Within PBE, a neutral Ge-on-Sn antisite (site 2 of 2) in Ge2Sn (P3m1) (calculated in a cell of 24 atoms) is found to have an average displacement of first-nearest-neighbor atoms away from the defect site of -0.116 Å and a maximum atomic displacement in the host lattice of 0.125 Å.
Within PBEsol, a neutral missing O atom (next to 2 Ti and 1 Zr) in HfO8Ti2Zr (C222) (calculated in a cell of 36 atoms) is found to have an average displacement of first-nearest-neighbor atoms away from the defect site of 0.180 Å and a maximum atomic displacement in the host lattice of 0.215 Å.
A neutral Hf-on-Nb antisite in NbHfTe4 (P-6m2) (24-atom cell) was studied in rev-vdW-DF2, where its average displacement of first-nearest-neighbor atoms away from the defect site equals 0.062 Å and its maximum atomic displacement in the host lattice equals 0.123 Å.
A neutral Sb-on-Se antisite (6-fold site) in rhombohedral Sb2Se3 (R-3m) (calculated in a cell of 35 atoms) was studied in PBE+D3(BJ), where its average displacement of first-nearest-neighbor atoms away from the defect site equals 0.024 Å and its maximum atomic displacement in the host lattice equals 0.133 Å.